Computed values

DFT (PBEsol) predicts that Ni3Sb2PBr in C2 (under uniaxial strain of +0.75% in the [100] direction) has a DOS near EF (about ±0.4 eV) of 0.522 states/eV per atom.